Calculated properties

1. K6Fe2O5 (Cm), chlorine incorporated on the oxygen sublattice (Cl_O) (site 2 of 3), site fraction 1/10: DFT (r2SCAN) net spin magnetic moment per cell 1 μB, maximum spin magnetic moment on a single atom 3.286 μB
2. Rb2KTlBr4 (P2/m), tellurium incorporated on the bromine sublattice (Te_Br) (next to 2 K, 3 Rb and 1 Tl), site fraction 1/16: DFT (PBEsol) net spin magnetic moment per cell 1 μB, maximum spin magnetic moment on a single atom 0.377 μB
3. Mg2CdZnO4 (Pm), neutral Mg vacancy (site 1 of 4), 32-atom cell: r²SCAN+D3(BJ) net spin magnetic moment per cell 2 μB, maximum spin magnetic moment on a single atom 0.546 μB
4. HgZn2S2Se (R3m), arsenic incorporated on the sulfur sublattice (As_S) (next to 4 Zn), site fraction 1/8: optB88-vdW (remark: doubtful) net spin magnetic moment per cell 0.003 μB, maximum spin magnetic moment on a single atom 0.000 μB
5. PdSiS3 (C2/m), bismuth incorporated on the palladium sublattice (Bi_Pd), site fraction 1/6: PBEsol+SOC (remark: doubtful: the moment doesn't fit the electron count, so bands are partly filled on this k-mesh) net spin magnetic moment per cell 0.768 μB, maximum spin magnetic moment on a single atom 0.319 μB, maximum absolute local orbital moment 0.021 μB
6. Ta2VO6 (P-31m), neutral oxygen-site vacancy (v_O), supercell size: 27 atoms: BLYP net spin magnetic moment per cell 9 μB, maximum spin magnetic moment on a single atom 2.666 μB
7. HfSn4SSe9, phosphorus incorporated on the selenium sublattice (P_Se) (site 2 of 9) in a sheet, site fraction 1/18: DFT (PBEsol) (remark: doubtful) net spin magnetic moment per cell 0.324 μB, maximum spin magnetic moment on a single atom 0.091 μB
8. Ca3C3Cl2 (Cmcm), boron incorporated on the carbon sublattice (B_C) (4-fold site), 8.33% B-doped: DFT (r2SCAN) net spin magnetic moment per cell 1 μB, maximum spin magnetic moment on a single atom 0.156 μB
9. ZnS (zinc sulphide) (P3m1), iridium incorporated on the zinc sublattice (Ir_Zn) (site 1 of 8), 3.12% Ir-doped: optB86b-vdW (remark: doubtful: the moment doesn't fit the electron count, so bands are partly filled on this k-mesh) net spin magnetic moment per cell 1.222 μB, maximum spin magnetic moment on a single atom 0.664 μB
10. Rb4IrO4 (C2/m), neutral rubidium-site vacancy (V_Rb) (4-fold site), supercell size: 36 atoms: r²SCAN0 net spin magnetic moment per cell 11 μB, maximum spin magnetic moment on a single atom 1.482 μB
11. Ge2As2Te5 (P-3m1), iridium incorporated on the germanium sublattice (Ir_Ge), site fraction 1/8: rVV10 (remark: doubtful) net spin magnetic moment per cell 0.481 μB, maximum spin magnetic moment on a single atom 0.073 μB
12. RbTlI2 (R3m), cadmium incorporated on the thallium sublattice (Cd_Tl), site fraction 1/7: EV93 net spin magnetic moment per cell 0.995 μB, maximum spin magnetic moment on a single atom 0.342 μB